First-principles data

formula  space group  system  functional  remark  result
tetragonal Zn₂Mg₂SeTe₃  P-4m2  -  DFT (PBEsol)  -  volume 29.0 Å³/atom
monoclinic PtSiO₃  C2/m  -  r²SCAN+rVV10  -  mean distance from O to its 2 nearest neighbours 1.783 Å
tetragonal Rh₃V₂Mg  P4/mmm  cell parameters taken from MgTi₂Rh₃  HISS  -  density of states within about 0.2 eV of the Fermi level 0.421 states/eV per atom; spin polarisation near the Fermi level 51.12 %; largest spin moment on one atom 1.912 μB
trigonal Bi₂CuNi  P-3m1  -  GAM  -  volume 22.3 Å³/atom
orthorhombic AgLi₂PSe₂S₂  Fmm2  -  DFT (PBEsol)  doubtful  electron effective mass 0.45 m_e
cubic CoCrTa₂  Fm-3m  -  DFT (PBEsol)  -  magnetic moment 0.26 μB/atom
monoclinic SnTi₂Sr₂O₈  C2/m  -  DFT (r2SCAN)  -  highest zone-centre vibration of the computed cell 677.8 cm⁻¹
Heusler Co2MnGa  Fm-3m  -2% biaxial strain in the (111) plane  PET-OMat-S (machine-learned potential)  -  energy relative to the unstrained cell 13.65 meV/atom; mean in-plane stress, positive in tension -9.976 GPa